First-principles data

We ran r2SCAN meta-GGA on ScPtP (space group #62) and found that its net magnetization is 0.0 μ_B/atom.

We ran r²SCAN+rVV10 on Tl4Ba3O5 (space group #166) and found that its E_form is -1.8 eV atom⁻¹.

When Li2CrTcO4 (space group Cm) is calculated with r²SCAN+rVV10, the volume is 9 Å³/atom.

When LaPd2Ga3 (space group P6/mmm) is calculated with r2SCAN meta-GGA, the E_form is -0.8 eV atom⁻¹.

When MnTcO4 (space group P21/c) is calculated with r2SCAN meta-GGA, the E_form is -1.8 eV atom⁻¹.

When ErAgW2O8 (space group #12) is calculated with HSE06 hybrid DFT (remark: 4f moments left out), the net magnetization is 0.0 μ_B/atom.

When Nb3Bi2 (space group #166) is calculated with r2SCAN meta-GGA, the volume is 22 Å³/atom.

When RbBeP (space group #62) is calculated with HSE06 hybrid DFT, the bulk modulus calculated with the HSE06 hybrid functional is 28 GPa, the modulus of rigidity from HSE06 is 15 GPa and the Young's modulus E from the HSE06 hybrid functional is 38 GPa.